Crystal & Symmetry & System & Functional & Remark & Result \\
\hline
Ru$_7$Rh$_2$Ni & No. 156 & - & optB86b-vdW & - & DOS within ~0.2 eV of E$_F$ 1.003 states/eV per atom \\
MoRu$_2$Ni & No. 123 & - & r2SCAN & - & volume 13.3 Å3/atom \\
Ni$_8$In & No. 139 & spin-restricted & MS-B86bl & doubtful: it includes the strain energy of another functional's geometry & energy with respect to the ferromagnetically initialized state 44.14 meV per Ni atom \\
SrBiFeTiO6 & R3 & - & PET-OMat-S (machine-learned potential) & not the ground state & C$_{44}$ 46.28 GPa; Voigt-Reuss-Hill Poisson ratio ν$_{VRH}$ 0.275; longitudinal wave velocity of the polycrystalline aggregate 5.271 km/s; S-wave velocity of the polycrystalline material 2.936 km/s; Debye temperature Θ$_D$ from the average sound velocity 416.6 K \\
Ta$_4$Rh & No. 87 & - & PBEsol & - & DOS within ~0.2 eV of E$_F$ 0.661 states/eV per atom \\
Sr$_2$MgSe$_3$ & No. 164 & - & MS2 & - & average electron effective mass 0.41 m0 \\
PdInF6 & P-1 & - & SevenNet-0 (machine-learned potential) & without LO-TO splitting & highest Γ-point phonon frequency 505 1/cm \\
PtTi & No. 123 & - & PBEsol+DMFT & - & largest long-lived d-shell local moment in the paramagnetic state 0.257 μ_B; largest instantaneous d-shell magnetic moment 1.627 μ_B; mass enhancement factor 1.267 \\
Ba$_3$Ta$_2$CrO$_9$ & No. 164 & [0001] axis strained uniaxially by +2% & r2SCAN+rVV10 & - & magnetic moment 0.13 Bohr magnetons per atom \\
Sn$_2$STe & No. 123 & - & SCAN+rVV10 & - & calculated energy band gap 0.00 eV \\
AgScSe$_2$ & No. 156 & - & MVS & - & m$_h$* (harmonic average over directions) 0.401 m0 \\
Sc$_2$GaAl$_3$ & No. 166 & - & r2SCAN & - & volume 17.7 Å3/atom \\
InAlAsSb & No. 59 & - & HSEsol & - & calculated energy band gap 0.00 eV \\
BaIn$_2$O$_4$ & No. 166 & - & MACE-MPA-0+D3(BJ) (machine-learned potential) & - & formation energy from the elements -1.98 eV atom⁻¹ \\
Re3Fe2Co3 & Pm & - & SOGGA & doubtful: it includes the strain energy of another functional's geometry & formation energy from the elements 0.07 eV atom⁻¹ \\
Ti$_4$FeRh & No. 123 & [110] axis strained uniaxially by -1% & WC & - & DOS within ~0.2 eV of E$_F$ 0.855 states/eV per atom \\
Ga$_3$AlPBi$_3$ & No. 25 & - & PBEsol & - & formation energy from the elements 0.00 eV atom⁻¹ \\
Y$_3$ScGa$_4$ & No. 229 & - & r2SCAN-L & doubtful: it includes the strain energy of another functional's geometry & formation energy from the elements -0.58 eV atom⁻¹ \\
Mn2Pt3Ni5 & P4/mmm & - & MACE-MPA-0 (machine-learned potential) & - & B$_0$ 186 GPa \\
Ti2Cr & I4/mmm & -1.5% biaxial strain in the (001) plane & MACE-MPA-0 (machine-learned potential) & - & volume 14.5 Å3/atom \\
Sr$_2$TeSe$_2$ & No. 139 & at p = 3 GPa & HSE06 & - & lattice constant a 4.224 Å; unit cell dimension c 16.16 Å; mass per unit volume 5.308 g/cm3; nearest-neighbor distance averaged over all atoms 2.898 Å; shortest bond length from Te to its first coordination sphere 2.793 Å; longest Te–X distance (X = first-shell neighbor) 2.793 Å \\
Hg$_2$InBi$_5$ & No. 8 & - & PET-OMat-S (machine-learned potential) & doubtful: it relaxed to a cell whose proportions differ from the given one's by over 8% & polycrystalline shear modulus in the Voigt-Reuss-Hill approximation 5.97 GPa; Young's modulus (Voigt–Reuss–Hill average) 16.81 GPa; Voigt-Reuss-Hill Poisson ratio ν$_{VRH}$ 0.407; longitudinal wave velocity of the polycrystalline aggregate 1.933 km/s; S-wave velocity of the polycrystalline material 0.765 km/s; Debye temperature Θ$_D$ from the average sound velocity 81.51 K \\
TaPt$_6$Sn & No. 123 & - & HSE06 & - & formation energy from the elements -0.69 eV atom⁻¹ \\
Cr$_3$WB$_4$ & No. 7 & biaxially strained by +1.2% in the (001) plane & r2SCAN & - & DOS within ~0.4 eV of E$_F$ 0.550 states/eV per atom; elastic strain energy 5.264 meV atom⁻¹; mean biaxial stress (tension positive) 7.805 GPa \\